{"compound": "Mn₃Fe₂Co₂", "space_group": "R3m", "system": "(11-20) surface plane, t_film = 3.6 Å", "method": "r2SCAN", "remark": "doubtful: it includes the strain energy of another functional's geometry", "surface energy [J/m²]": 1.3}